[DFT-LDA] Zr2IrNiGe4 (space group #6): density of electronic states g(E) within roughly 0.4 eV on either side of the Fermi level = 0.415 states/eV per atom
[DFT (PBEsol)] BaTa2O6 (space group #162), (11-20) face, 10.7 Å slab: specific surface energy = 0.87 J m⁻²
[BEEF-vdW] LaYNi4Sn2 (space group #187), copper-on-nickel substitution (CuNi) (next to 1 La, 4 Ni, 3 Sn and 3 Y), 1 out of 16: density of electronic states g(E) within roughly 0.4 eV on either side of the Fermi level = 0.695 states/eV per atom
[DFT (PBEsol)] SrV3O8 (space group C2/m), (110) surface, 9.3 Å film: maximum site-projected spin moment = 0.562 μB